Formula  System  Functional  Remark  Result
amorphous Ga-Zn oxide (Ga:Zn = 1:1)  H atom (neighbours Zn at 1.61 Å (which has 3 O), Zn at 1.63 Å (4 O); nearest O at 2.68 and 2.92 Å) at an O vacancy holding one H (charge +1; as H on metal; the missing O was bonded to 1 Ga and 3 Zn; nearest metals Zn at 1.7 Å, Zn at 1.8 Å, Zn at 2.6 Å, Ga at 3.2 Å and Ga at 3.2 Å)  LAK on r2SCAN geometries  such values missed their lab check, which had only other elements; a learned potential made the glass; includes a lasting rearrangement of the glass  quadrupole coupling C_Q of ²H 0.109 MHz; field-gradient asymmetry η 0.07
N on O's site in amorphous In-Ga-Zn oxide (In:Ga:Zn = 4:2:3)  at an O site originally bonded to In at 2.07 Å, In at 2.10 Å, In at 2.17 Å  HSE06 (relaxed in HSE06)  a learned potential made the glass; not checked against measurements, and a related check on crystals missed; the RPA puts such levels lower in energy; one site in one model  transition level below conduction band (+1/-1) 0.49 eV
gas-phase dissociative ionization e⁻ + AlMe2(NSi2H6) → AlMe(NSi2H6)⁺ (rearranged) + CH3 + 2 e⁻  -  CCSD(T)//ωB97X-D3(BJ)  not checked against measurements  thermochemical threshold energy at 0 K 9.70 eV
an isolated pair of neutral Mn and As atoms  lowest electronic state found, spin-unrestricted  scalar-relativistic MP2  less sure, as one determinant describes the pair poorly; unlike r2SCAN's  net number of unpaired spins (1 Å apart) 0.00; net number of unpaired spins (1.1 Å apart) 2; net number of unpaired spins (1.2 Å apart) 6
gas-phase ion-pair formation e⁻ + Hmmp → mmp⁺ (rearranged) + H⁻ + e⁻  parent molecule: 1-methoxy-2-methyl-2-propanol, mmp: 1-methoxy-2-methyl-2-propoxyl radical  B2GP-PLYP-D3(BJ)//ωB97X-D3(BJ)  not checked against measurements  thermochemical threshold energy at 0 K 9.40 eV
CH$_3$F on Al-terminated Al$_3$Ti(110)  -  rev-vdW-DF2  -  shortest bond from adsorbate F to surface Al 2.33 Å; longest C-H bond length within the adsorbate 1.10 Å; C-F bond length within the adsorbate 1.43 Å
Sn on Ga's site with added H near the interface of amorphous SiO2 on amorphous InGaZnO4  6.3 Å into the amorphous InGaZnO4 from interface 1  DFT-r2SCAN  one site in one model; an unsure charge correction; not checked against measurements  passivation reaction energy (negative if exothermic) exchanging atoms with H2 molecules (Fermi level at mid-gap of amorphous InGaZnO4) -1.46 eV
amorphous mixed oxide of indium, gallium and zinc in the atomic proportions 2:1:3  Zn atom (bonded to 4 O; 3.66 Å from the defect) at an O vacancy holding one H (charge -1; as H on metal; the missing O was bonded to 1 In and 2 Zn; nearest metals Zn at 1.9 Å, Zn at 2.2 Å, In at 2.4 Å, In at 2.8 Å and Zn at 3.1 Å)  LAK on r2SCAN geometries  such values missed their lab check; a learned potential made the glass; it may ionize in a larger cell; metals trap two of the electrons, and in HSE06 such forms are almost never as stable as charge +1  quadrupole coupling C_Q of ⁶⁷Zn 28.8 MHz